Simulation summary

ScAg₂GaS₄ (C2), ordered variant in I4̄ by r2SCAN meta-GGA => calculated bandgap energy 2.10 eV